formula, space group, case, theory, remark, result
TaNbCAs, "P-6m2, no. 187", "Si atom occupying an As lattice site (Si_As) (next to 6 Nb), 1 of 8 replaced", r2SCAN+rVV10, -, D(E) averaged from about 0.4 eV below to about 0.4 eV above E_F 0.309 states/eV per atom
Ca3Ga3Si, "P-1, no. 2", "neutral Ga vacancy (V_Ga) (next to 2 Ga), 28 atoms per supercell, pure elements as reference", HSE06, doubtful: it includes the strain energy of another functional's geometry, ΔE_f 1.4 eV
Hg4SSe3, "Pmm2, no. 25", "neutral Hg vacancy (V_Hg) (next to 1 S and 3 Se), 32 atoms per supercell, pure elements as reference", r2SCAN+D4+SOC, doubtful: it includes the strain energy of another functional's geometry, ΔE_f 2.2 eV
CoTi2Se4, -, "(110) film, about 10 Å thick", r²SCAN, -, total magnetic moment per atom 0.2 μB/atom